Simulation summary

According to optB86b-vdW, NbVC2 in Pmm2, no. 25 has a density of states within about 0.2 eV of the Fermi energy of 1.000 states/eV per atom and a mean Fermi velocity ⟨v_F⟩ of 2.522 10⁵ m/s.

According to BLYP, Sc3Se2S in Immm, no. 71 ([001] axis strained uniaxially by +1%) has a density of states within about 0.2 eV of the Fermi energy of 0.570 states/eV per atom.

At the DFT (r2SCAN) level, Pd5ScSi in P4/mmm, no. 123 shows a density of states within about 0.2 eV of the Fermi energy of 0.166 states/eV per atom.

According to vdW-DF3-opt2, Al4N3As in Pmm2, no. 25 has a density of states within about 0.2 eV of the Fermi energy of 0.104 states/eV per atom.

According to r²SCAN+D3(BJ), SnHfSe2Te2 in C2/m, no. 12 (+2% biaxial strain parallel to (100), zero out-of-plane strain) (remark: doubtful: it relaxed to a cell whose proportions differ from the given one's by over 8%) has a density of states within about 0.2 eV of the Fermi energy of 0.358 states/eV per atom, a strain energy of 7.343 meV per atom and a mean in-plane normal stress in the tension-positive convention of 1.859 GPa.

According to HISS, AlNi2Pd in P4/mmm, no. 123 ([001] axis strained uniaxially by -1.5%) (remark: doubtful: it relaxed to a cell whose proportions differ from the given one's by over 8%) has a density of states within about 0.2 eV of the Fermi energy of 0.357 states/eV per atom, a spin polarisation of the electronic states near the Fermi level of -45.39 %, a largest on-site spin moment of 0.646 μ_B, a strain energy of 114.1 meV per atom and a σ_uniaxial (tensile > 0) of 9.877 GPa.

According to DFT-PBEsol, Ga2CuLaIn in I-4m2, no. 119 has a density of states within about 0.2 eV of the Fermi energy of 0.268 states/eV per atom, a polycrystalline shear modulus in the Voigt-Reuss-Hill approximation of 49.36 GPa, a Hill Young's modulus E_H of 123.7 GPa, a second-order elastic constant C11 of 137.7 GPa, a second-order elastic constant C12 of 45.82 GPa and a second-order elastic constant C13 of 60.56 GPa.

According to r²SCAN+rVV10, In3AgNi2 in Cmmm, no. 65 has a density of states within about 0.2 eV of the Fermi energy of 0.478 states/eV per atom.

At the DFT (LDA) level, SnGeC6 in P3m1 shows a density of states within about 0.2 eV of the Fermi energy of 0.139 states/eV per atom.

At the r²SCAN+rVV10 level, SnTiTe4 in P3m1, no. 156 (biaxially strained by -1.5% in the (0001) plane) shows a density of states within about 0.2 eV of the Fermi energy of 0.409 states/eV per atom, a strain energy of 3.222 meV per atom and a mean in-plane normal stress in the tension-positive convention of -1.178 GPa.

According to OFR2, NbV2Pd3 in P4/mmm has a density of states within about 0.2 eV of the Fermi energy of 0.901 states/eV per atom.

At the DFT-PBEsol level, PdCo3GeSi3 in R3, no. 146 shows a density of states within about 0.2 eV of the Fermi energy of 0.438 states/eV per atom, a polycrystalline shear modulus in the Voigt-Reuss-Hill approximation of 83.76 GPa, a Hill Young's modulus E_H of 221.1 GPa, a second-order elastic constant C11 of 314.7 GPa, a second-order elastic constant C12 of 144.4 GPa and a second-order elastic constant C13 of 146.8 GPa.